At the r2SCAN+U level, Tl2CoPdF6 (P4/mmm) shows a formation enthalpy of -1.95 eV/atom.